DFT results

Co(0001) (clean surface), surface Co atom (bonded to 9 Co, and to Cl and Hf of the adsorbate; 0.1 Å above the adsorbate-free surface's top heavy atom; one of 2 alike) beside intact adsorbed HfCl4, coverage 1.19 per nm² by r2SCAN+rVV10 => smallest bond length d(Co–Co) 2.46 angstrom, Co-Co bond length (max) 2.51 angstrom, bond length between surface Co and adsorbate Cl 2.53 angstrom, bond length between surface Co and adsorbate Hf 3.13 angstrom